Calculations on Cu3NiY2 in Pmm2, no. 25 with DFT (r2SCAN) yield a spectral extent of optical hyperbolicity of 0.00 eV and a mean ε2 over 800–2500 nm (interband only, no Drude term) of 41.